Simulation summary

1. Ta2H7SiAs3O18 in P1: r²SCAN, static, by perturbation theory static SHG coefficient d for parallel polarizations in the optimal direction 3.04 pm/V, static powder SHG coefficient 2.16 pm/V